With PBEsol, we obtain for Si(111) terminated with 2/3 H and 1/3 I under −2% strain a grafting energy E_graft of -0.268 eV per site.
Calculations on ⅔ N + ⅓ H on diamond (111) at −2% strain with PBEsol yield a grafting energy E_graft of 0.382 eV per site.
Calculations on germanium (111) functionalized with a 2:1 mixed monolayer of arsenic and CN with PBEsol yield a grafting energy E_graft of 0.0734 eV per site.
Calculations on Ge(111) terminated with 2/3 H and 1/3 SH under −1.5% strain with PBEsol yield a grafting energy E_graft of -0.116 eV per site.
With our DFT code (LDA), we obtain for ⅓ H + ⅓ I + ⅓ OCH3 on Si(111) at −1.5% strain a grafting energy E_graft of -0.468 eV per site, an ionization potential (IP) of 4.54 eV and an electron affinity energy of 4.20 eV.
Calculations on Si(111) with mixed Br/Cl/NC termination (1/3 ML each) under +2% strain with PBEsol yield a grafting energy E_graft of -0.547 eV per site.
With PBEsol, we obtain for C-face 3C-SiC(111) with 1/3 ML each of CN, F and P under −1.8% strain a grafting energy E_graft of 0.630 eV per site.
With PBEsol, we obtain for +3%-strained 3C-SiC(111) with 66.7% Br and 33.3% I coverage on its Si face a grafting energy E_graft of 0.182 eV per site.
With PBEsol, we obtain for −1.3%-strained Si-polar 3C-SiC(111) with adsorbed bromine a grafting energy E_graft of 0.259 eV per site.
Calculations on the Si(111) surface functionalized with an equimolar Br/CN/OCH3 monolayer at a strain of −1.5% with VASP (PBE) yield a grafting energy E_graft of -0.387 eV per site, an ionization potential (IP) of 5.68 eV and an electron affinity energy of 5.24 eV.
Calculations on Si(111) with mixed H/P/SH termination (1/3 ML each) under −1% strain with PBEsol yield a grafting energy E_graft of -0.188 eV per site.
Calculations on Ge(111) terminated with 2/3 Cl and 1/3 As under +0.7% strain with VASP (PBE) yield a grafting energy E_graft of -0.351 eV per site.
Calculations on ⅓ CF3 + ⅓ CH3 + ⅓ CN on Ge(111) with PBEsol yield a grafting energy E_graft of 0.388 eV per site.
With our DFT code (LDA), we obtain for Si(111) terminated with 2/3 ML CH3 and 1/3 ML SiH3 under −2.5% strain a grafting energy E_graft of 0.148 eV per site and an ionization potential (IP) of 4.08 eV.
With VASP (PBE), we obtain for Si(111) terminated with 2/3 F and 1/3 OH under −1% strain a grafting energy E_graft of -0.739 eV per site and an ionization potential (IP) of 5.69 eV.
Calculations on ⅔ H + ⅓ OH on diamond (111) with PBEsol yield a grafting energy E_graft of 0.307 eV per site.
Calculations on the 3C-SiC(111) C face with a mixed CN/Sb (2:1) termination at a strain of −1% with PBEsol yield a grafting energy E_graft of 0.475 eV per site.
Calculations on Si(111) terminated with 2/3 CH3 and 1/3 Br under −2% strain with PBEsol yield a grafting energy E_graft of -0.0374 eV per site.
Calculations on ⅓ Br + ⅓ OH + ⅓ Sb on Ge(111) at +2.5% strain with PBEsol yield a grafting energy E_graft of -0.432 eV per site.
Calculations on functionalized diamond (111) (θ_F = θ_NH2 = θ_OLi = 1/3, strain +3%) with PBEsol yield a grafting energy E_graft of 0.764 eV per site.
Calculations on Si(111) terminated with 2/3 ML CN and 1/3 ML CF3 under −2% strain with PBEsol yield a grafting energy E_graft of 0.386 eV per site.
Calculations on ⅔ CH3 + ⅓ H on Ge(111) at +3% strain with PBEsol yield a grafting energy E_graft of 0.304 eV per site.
Calculations on ⅔ CN + ⅓ I on the Si face of 3C-SiC(111) at −0.5% strain with our DFT code (LDA) yield a grafting energy E_graft of 0.194 eV per site, an ionization potential (IP) of 8.61 eV and an electron affinity energy of 7.33 eV.
Calculations on the diamond C(111) surface with 2/3 ML H and 1/3 ML CF3 at a strain of −2.5% with our DFT code (LDA) yield a grafting energy E_graft of 0.502 eV per site, an ionization potential (IP) of 4.91 eV and an electron affinity energy of 0.771 eV.
Calculations on ⅔ CN + ⅓ SiH3 on the C face of 3C-SiC(111) at +3% strain with our DFT code (LDA) yield a grafting energy E_graft of 0.654 eV per site, an ionization potential (IP) of 8.57 eV and an electron affinity energy of 7.44 eV.